Simulation summary

Crystal & System & Method & Remark & Adsorbate-induced shift in the spin moment of the FM slab [μB per molecule] \\
\hline
clean Co(0001) & ordered monolayer of the phosphonic acid C11H23O3P (R-PO(OH)2 → RPO3H* + ½ H2, R = undec-10-enyl), Γ = 3.17 molecules nm⁻², 1/cell & BEEF-vdW on rev-vdW-DF2 geometries & not checked against measurements; uncertain by about 0.2 μB & 0.1 \\